First-principles data

Task: estimate the DFT-r2SCAN result for S-Al2CuMg.
Answer: Im ε_inter at ħω = 0.5 eV 29, Im ε_inter at ħω = 0.75 eV 35, Im ε_inter at ħω = 1 eV 39, Im ε_inter at ħω = 1.25 eV 26, Im ε_inter at ħω = 1.5 eV 30 and Im ε_inter at ħω = 2 eV 31

Q: What does r2SCAN+U give for CsVO(PO4) [P212121]?
A: The ΘCW is 1.7 K.

Task: estimate the DFT-r2SCAN result for orthorhombic Fe4In9Sc11 [Cmmm, #65].
Answer: Vzz at the Fe nucleus -1.55 ×10²¹ V/m² and asymmetry parameter of the electric field gradient at Fe 0.46

Task: estimate the DFT-r2SCAN result for orthorhombic AuNb2W [Cmmm, #65].
Answer: total DOS at the Fermi energy calculated with SOC 0.59 per eV per atom

Q: What does DFT-r2SCAN give for monoclinic Ba3Ga2O8Sc [C2/m, #12]?
A: The NV (300 K) is 1.5e+20 per cm³, the separation of the two highest valence bands in the VBM spin channel is 0.00 eV and the magnitude of the VBM offset between spin channels is 0.01 eV.

Q: What does DFT-r2SCAN give for tetragonal AgIn3Sc4 [P4/mmm, #123]?
A: The mean Sc Bader volume is 13.3 Å³, the mean Ag Bader volume is 26.8 Å³ and the mean In Bader volume is 31.3 Å³.

Q: What does DFT-r2SCAN give for monoclinic Ca6OPd2 [P21/c, #14]?
A: The Ca-3d N(EF) per eV per Ca atom is 0.30, the Pd-4d N(EF) per eV per Pd atom is 0.051 and the O-2p N(EF) per eV per O atom is 0.042.

Task: estimate the DFT-r2SCAN result for tetragonal Ag2As4LaY [P4mm, #99].
Answer: unscreened Drude plasma energy 4.86 eV, lowest bare plasma energy over all polarisations 0.83 eV, first (lowest) plasmon energy 14.42 eV, percentage of solar radiation absorbed by an opaque slab 48 %, luminous transmittance of a 10 nm thick film 35 % and spectral width of the hyperbolic regime 1.10 eV

Q: What does DFT-r2SCAN give for Pd2Pt3Zn [Fddd]?
A: The shortest Pt–Pt distance is 2.73 Å, the nearest-neighbour Pd–Pt distance is 2.74 Å and the nearest-neighbour Pd–Zn distance is 2.74 Å.

Task: estimate the DFT-r2SCAN result for tetragonal HfRhRuSc [P4mm, #99].
Answer: absorption cross section per particle volume (C_abs/V) for a small sphere immersed in water, 400 to 700 nm 15 μm²/μm³ and absorption cross section per particle volume (C_abs/V) for a small sphere immersed in water, 700 to 1350 nm 5.0 μm²/μm³

Task: estimate the DFT-r2SCAN result for SrGaP [Pnma].
Answer: bulk elastic modulus 51 GPa

Q: What does DFT-r2SCAN give for monoclinic Ag2SSe2Zr [C2/m, #12]?
A: The enthalpy of formation is -0.85 eV per atom.

Q: What does r2SCAN+U+rVV10 shifted to the HSE06 gap give for trigonal Cl9CsW3 [P-3, #147]?
A: The calculated excess of the optical onset over the energy gap is 0.15 eV, the photon energy hν at the 10 per micron onset of direct absorption is 2.26 eV, the absorption coefficient at 589 nm from direct transitions is 5.4 per μm and the ideal solar cell efficiency for a 0.5 μm thick absorber with direct absorption only is 27.4 %.

Task: estimate the r2SCAN+rVV10 result for LaYGeSe [R3m].
Answer: cell volume per atom 27.2 Å³/atom

Task: estimate the r2SCAN+rVV10 result for Fr2Hg3Sn2S8 [P-1].
Answer: normalized first moment of the occupied S 3p projected density of states about the VBM -1.74 eV

Q: What does DFT-r2SCAN give for tetragonal AuHf2Ti [P4/mmm, #123]?
A: The mean Bader effective charge QB of Hf is 0.39 e, the mean Bader effective charge QB of Ti is 0.63 e and the mean Bader effective charge QB of Au is -1.42 e.